Computed values

MgZnSe<sub>2</sub> (#115), As on the Se site, atomically ordered alloy by HSE06 hybrid DFT (remark: not checked against measurements) → emission bandwidth at room temperature for electron capture by a center of charge 0 0.42 eV
Zn<sub>4</sub>SeS<sub>3</sub> (#215), vanadium on the Zn site, atomically ordered alloy by HSE06 hybrid DFT (remark: this method missed its lab check on levels) → FWHM at room temperature of the luminescence from hole capture by a centre of charge 0 0.38 eV
MgZnO<sub>2</sub> (#26), Li on the Mg site, atomically ordered alloy by HSE06 hybrid DFT (remark: a lower state may be missing; not checked against measurements) → emission bandwidth at room temperature for electron capture by a center of charge 0 0.60 eV
ferroelectric LiTaO<sub>3</sub> (#161), interstitial Co by HSE06 hybrid DFT (remark: a lower state may be missing; this method missed its lab check on levels) → FWHM at room temperature of the luminescence from hole capture by a centre of charge +1 0.70 eV
MgZn<sub>3</sub>Se<sub>4</sub> (#215), C on the Zn site, atomically ordered alloy by DD-RSH-CAM → emission bandwidth at room temperature for electron capture by a center of charge +2 0.50 eV
MgZn<sub>7</sub>Se<sub>8</sub> (#216), C on the Mg site, atomically ordered alloy by DD-RSH-CAM → emission bandwidth at room temperature for electron capture by a center of charge +2 0.46 eV
Ga7AlAs8 (F-43m), Sb on Al's site, an ordered alloy by HSE06 hybrid DFT → FWHM at room temperature of the luminescence from hole capture by a centre of charge +1 0.26 eV
InAl3P4 (P-43m), Au on In's site, an ordered alloy by HSE06 hybrid DFT → FWHM at room temperature of the luminescence from hole capture by a centre of charge -2 0.27 eV